Simulation summary

NH$_4$FeCl$_3$ in #1 was studied in r²SCAN+U+rVV10, where its nearest-neighbour bond length d(N–H) equals 1.02 angstrom, its nearest-neighbour bond length d(H–Cl) equals 2.26 angstrom and its nearest-neighbour bond length d(Fe–Cl) equals 2.42 angstrom.